DFT results

K3Na4Si3(BF4)F18 (Imm2) by r²SCAN → F 2p PDOS per atom integrated over occupied states 5.7, occupied F 2p band centre relative to the VBM -1.95 eV
monoclinic Zr2(AsO4)2(SO4) (Cc, #9) by r²SCAN → S 3p PDOS per atom integrated over occupied states 1.2, occupied S 3p band centre relative to the VBM -6.41 eV, O 2p PDOS per atom integrated over occupied states 4.9, occupied O 2p band centre relative to the VBM -2.30 eV